First-principles data

With PBEsol, we obtain for GaScNAs (P3m1) a formation energy of -0.9 eV per atom.
With MACE-MPA-0 (machine-learned potential), we obtain for Pb3HgSe4 (R-3m) (remark: without LO-TO splitting) a highest zone-center phonon frequency of 155 cm⁻¹.